DFT results

L12 TaCo₃ (Pm3̄m) | DFT-r2SCAN | square root of the per-axis mean-square displacement (MSD) of Ta at 0 K 0.028 Å | square root of the per-axis mean-square displacement (MSD) of Co at 0 K 0.038 Å
Rb₂AgNbSe₄ (Fddd) | r²SCAN+rVV10 | square root of the per-axis mean-square displacement (MSD) of Rb at 0 K 0.059 Å | square root of the per-axis mean-square displacement (MSD) of Ag at 0 K 0.052 Å | square root of the per-axis mean-square displacement (MSD) of Nb at 0 K 0.039 Å | square root of the per-axis mean-square displacement (MSD) of Se at 0 K 0.051 Å
CuCrF6 (R-3) | r²SCAN+U | square root of the per-axis mean-square displacement (MSD) of Cu at 0 K 0.037 Å | square root of the per-axis mean-square displacement (MSD) of Cr at 0 K 0.038 Å | square root of the per-axis mean-square displacement (MSD) of F at 0 K 0.060 Å
Sc₃Ga₅O₁₂ (Ia3̄d) | DFT-r2SCAN | square root of the per-axis mean-square displacement (MSD) of Sc at 0 K 0.045 Å | square root of the per-axis mean-square displacement (MSD) of Ga at 0 K 0.036 Å | square root of the per-axis mean-square displacement (MSD) of O at 0 K 0.054 Å
orthorhombic gadolinium scandate | DFT-r2SCAN | square root of the per-axis mean-square displacement (MSD) of Gd at 0 K 0.032 Å | square root of the per-axis mean-square displacement (MSD) of Sc at 0 K 0.039 Å | square root of the per-axis mean-square displacement (MSD) of O at 0 K 0.057 Å
ordered In₀.₅Al₀.₅O (R3̄m) | DFT-r2SCAN | square root of the per-axis mean-square displacement (MSD) of In at 0 K 0.035 Å | square root of the per-axis mean-square displacement (MSD) of Al at 0 K 0.042 Å | square root of the per-axis mean-square displacement (MSD) of O at 0 K 0.050 Å
MgCr₅S₈ (I4̄m2) | DFT-r2SCAN | square root of the per-axis mean-square displacement (MSD) of Mg at 0 K 0.056 Å | square root of the per-axis mean-square displacement (MSD) of Cr at 0 K 0.043 Å | square root of the per-axis mean-square displacement (MSD) of S at 0 K 0.049 Å
KBBF (KBe₂(BO₃)F₂) (R32) | DFT-r2SCAN | square root of the per-axis mean-square displacement (MSD) of K at 0 K 0.065 Å | square root of the per-axis mean-square displacement (MSD) of Be at 0 K 0.060 Å | square root of the per-axis mean-square displacement (MSD) of B at 0 K 0.054 Å | square root of the per-axis mean-square displacement (MSD) of O at 0 K 0.059 Å | square root of the per-axis mean-square displacement (MSD) of F at 0 K 0.072 Å
Li₃CeSb₂ (P3̄m1) | DFT-r2SCAN | square root of the per-axis mean-square displacement (MSD) of Li at 0 K 0.097 Å | square root of the per-axis mean-square displacement (MSD) of Ce at 0 K 0.037 Å | square root of the per-axis mean-square displacement (MSD) of Sb at 0 K 0.039 Å
ZrSi2-type hafnium disilicide | DFT-r2SCAN | square root of the per-axis mean-square displacement (MSD) of Hf at 0 K 0.028 Å | square root of the per-axis mean-square displacement (MSD) of Si at 0 K 0.047 Å
double perovskite LiLa₂SbO₆ | DFT-r2SCAN | square root of the per-axis mean-square displacement (MSD) of Li at 0 K 0.092 Å | square root of the per-axis mean-square displacement (MSD) of La at 0 K 0.034 Å | square root of the per-axis mean-square displacement (MSD) of Sb at 0 K 0.029 Å | square root of the per-axis mean-square displacement (MSD) of O at 0 K 0.058 Å
Mg2TaVO6 (R3) | r²SCAN+U | square root of the per-axis mean-square displacement (MSD) of Mg at 0 K 0.050 Å | square root of the per-axis mean-square displacement (MSD) of Ta at 0 K 0.027 Å | square root of the per-axis mean-square displacement (MSD) of V at 0 K 0.037 Å | square root of the per-axis mean-square displacement (MSD) of O at 0 K 0.053 Å